{"formula": "Q³ α-cristobalite SiO2(101) surface (4.9 SiOH nm⁻²)", "case": "gain peak (mostly the O-H stretch of weakly hydrogen-bonded OH bonded to Si; the 2nd highest in wavenumber of 4 such) in the infrared difference spectrum (after less before, reacting groups only, field normal to the surface, 20 cm-1 line width) of the step O-H* + MoOCl4 → O-MoOCl3* + HCl, 1.6 nm² cell", "xc": "r²SCAN+rVV10", "remark": "such values missed their lab check in r2SCAN+rVV10; the product may have lower forms", "harmonic wavenumber [cm-1]": 3749}
{"formula": "Si(110) covered with hydrogen except at the reacting site", "case": "band of the bend of SiH bonded to three Si (2 modes per cell) at the reacting site after the step GeH4(g) → GeH3* + H* (at two bonded surface atoms (bare Si and bare Si)), 1.3 nm² cell", "xc": "r²SCAN+rVV10", "remark": "the product may have lower forms", "harmonic wavenumber (intensity-weighted mean) [cm-1]": 631, "harmonic wavenumber with D in place of H [cm-1]": 482}